{"compound": "TiSi2", "space_group": "Cmcm", "system": "free-standing 1.23 nm diameter [001] nanowire, 30 atoms per repeat, as Ti10Si20, 300 K, current along the wire", "method": "RPBE on rescaled r²SCAN geometries", "remark": "not checked against measurements", "G_ball [G₀]": 4.78, "ballistic conductance per unit area [×10¹⁵ S/m²]": 0.304, "ballistic conductance per unit area relative to bulk": 0.832, "σ/σ_bulk in the constant relaxation time approximation with τ = τ_bulk": 0.491}